First-principles data

NbZrTe4 in C2/m, No. 12, neutral niobium vacancy (VNb), 36-atom host supercell; r2SCAN+D3(BJ); density of states N(E) averaged over approximately E_F ± 0.4 eV 0.480 states/eV per atom
ordered YTe0.5S0.5 in P6_3/mmc, No. 194, selenium at the sulfur position (SeS), 1/8 substitution; MS-B86bl; density of states N(E) averaged over approximately E_F ± 0.4 eV 0.324 states/eV per atom